Ni (Fm-3m), P–vacancy complex, ferromagnetic, P coordinated by 12 Ni, including the vacancy formation energy, referenced to PH3 with H2 released; r2SCAN on rescaled RPBE geometries (remark: not checked against measurements; this functional tends to overestimate metals' moments); solution energy (without zero-point energy) -0.69 eV; solution energy (with zero-point energy from RPBE) -0.90 eV
an extra Re atom in amorphous Ta36Si14N50, relaxed from the largest voids, mean over sites; r2SCAN (remark: not checked against measurements; a learned potential made the glass; the glass settled further at some sites; an estimate, as the glass settled further at some sites); solution energy (against bulk Re) 1.14 eV
In-Ga-Zn oxide (amorphous, 3:2:1 metal atomic ratio), O atom (bonded to 2 Ga and 1 Zn; 3.05 Å from the defect) at interstitial H (charge -1; as a hydroxyl; nearest metals Zn at 2.2 Å, Zn at 2.4 Å, Zn at 2.5 Å, In at 3.0 Å and In at 3.1 Å); LAK on r2SCAN geometries (remark: such values missed their lab check; a learned potential made the glass; the structure isn't a minimum in HSE06; it may ionize in a larger cell; metals trap two of the electrons, and in HSE06 such forms are almost never as stable as charge +1); quadrupole coupling C_Q of ¹⁷O 5.51 MHz
Zn and Zr co-doped wurtzite AlN (16.7% and 16.7% of cation sites, respectively), (0001) film, -2% biaxial strain, Al32Zn8Zr8N48 SQS cell, homogeneous polarization switching via the h-BN-like structure; HSE06 on r2SCAN+rVV10 geometries (remark: not checked against measurements); switching barrier 441.6 meV per formula unit